DFT results

With r2SCAN meta-GGA, we obtain for tetragonal HfTiRh4Zn2 (No. 123) a shear modulus of 89.4 GPa, a Young's modulus of 234 GPa, a Poisson ratio of 0.31, a density of 11 g/cm³, a hydrostatic bulk modulus of 206 GPa and a universal anisotropy index of 0.15.